DFT results

With r²SCAN, we obtain for Ca2DyTaO6 (R3, no. 146) (remark: 4f moments left out) a net spin moment of 0.0 μ_B/atom.
With r²SCAN, we obtain for PbZr11N16 (Pm, no. 6) a crystallographic density D_x of 6.76 g cm⁻³ and a crystal binding energy relative to isolated atoms of 6.62 eV atom⁻¹.
Calculations on the (100) surface of CuZr4Se4S4 (F-43m) with r²SCAN yield a vacuum work function of 4.6 eV.
With r²SCAN, we obtain for ZnSiO3 ilmenite a hole polaron level depth (ε_pol − E_VBM) of 1.60 eV and an E_ST(h⁺) of 0.56 eV.